{"formula": "CaGaGeN₃", "sg": "Cc", "xc": "r²SCAN", "shear modulus [GPa]": 75, "Young's modulus [GPa]": 195}
{"formula": "B₄Hg₃Ti₃", "sg": "P3̄m1", "xc": "r²SCAN", "magnetic moment [μB per atom]": 0.00}
{"formula": "P63/mmc AuSn(10-11) on F-43m GaN(110), fit 2", "xc": "r2SCAN+rVV10", "shortest distance across [Å]": 2.20, "interface dipole [eV]": -0.0770}
{"formula": "Co₂MnSi (110) on a Mg₂GeO₄ (110) substrate", "xc": "r2SCAN+rVV10", "remark": "this method failed a lab check: work of separation", "work of separation [J/m²]": 1.80}
{"formula": "In₀.₅₆₂₅Al₀.₁₂₅Ga₀.₃₁₂₅As/InP on a (001) InP substrate", "xc": "HSE06 + SOC", "electron barrier from the first layer into the second [eV]": 0.234, "hole barrier from the first layer into the second [eV]": 0.380, "calculated first layer's gap [eV]": 0.771, "calculated second layer's gap [eV]": 1.38}
{"formula": "Ta (110) bonded to TaN-terminated Ta₂N (101̄1) (ε-Fe2N structure)", "xc": "r2SCAN+rVV10", "work of separation [J/m²]": 3.71, "work of adhesion (at most twice the metal's surface energy) [J/m²]": 3.71, "contact angle [degrees]": 72.7, "spacing [Å]": 1.75}
{"formula": "FeAs₂ (101)/PbZrO₃ (001) stack", "xc": "r2SCAN+rVV10 with HSE06 band edges", "valence offset (film less substrate) [eV]": 1.82, "conduction offset (film less substrate) [eV]": -0.385}
{"formula": "TaMoNiB2", "sg": "Imm2", "case": "partner: sapphire(0001)", "xc": "r²SCAN", "work of adhesion to sapphire(0001) by r2SCAN [J/m²]": 2.83, "wetting ratio with sapphire(0001) by r2SCAN": 0.34}